Calculated properties

formula & space group & system & functional & remark & result \\
\hline
vanadium disilicide & P6$_{2}$22, #180 & atomic site-swapping disorder, LRO parameter 0.50, ordered = 1, random = 0 & r2SCAN on PBEsol geometries & the lattice partly rebuilt itself on relaxing; a cell changed shape, which a film might not allow & density of states at the Fermi level 0.49 states/(eV atom); energy per atom relative to the perfect crystal 0.365 eV/atom \\
Zn in place of Ga at the 180° domain wall on (10-10) in wurtzite GaN & - & the zigzag inversion boundary IDB*, charge -1, one defect per 99 Å² of wall & r2SCAN+rVV10 & - & minimum bond length at Zn in the minimum-energy configuration at the domain wall 1.98 angstrom; net Bader charge of Zn at its preferred position at the wall 1.11 e; distance from Zn to its nearest bonded neighbor in the preferred domain 2.01 angstrom; net Bader charge of Zn in the lower-energy domain 1.12 e \\